Simulation summary

MS1 predicts that a magnesium dopant on a zinc site (MgZn) in cubic intermetallic ZnIn7 in #225 (1 out of 4) (remark: doubtful: it includes the strain energy of another functional's geometry) has a substitutional energy of -0.86 eV.

GGA-PBEsol predicts that a phosphorus dopant on a silicon site (PSi) (site 3 of 5) in monoclinic GeSi5 in #9 (1 out of 60) has a substitutional energy of 0.12 eV.